Simulation summary

the reaction SiF3I* → SiF2I* + F* on Si-terminated C54-TiSi2(111) by harmonic transition-state theory on RPBE//rev-vdW-DF2 (remark: a lower path, on which other bonds change too, may exist; only an estimate, as no saddle converged) => log10 of the reverse rate constant in s⁻¹ at 300 °C, per site at unit coverages 2.1, log10 of the reaction probability per gas-surface collision at 300 °C -14.1